First-principles data

Sc2Se3 (P21/m); HSE03; computed min. direct gap: 1.736 eV; vs experiment: Sc2Se3 (Fddd): band gap = 2.13 eV
Pb4GeTe5 (I4), (110) surface plane, d_slab = 14.2 Å; HISS; computed min. direct gap: 1.709 eV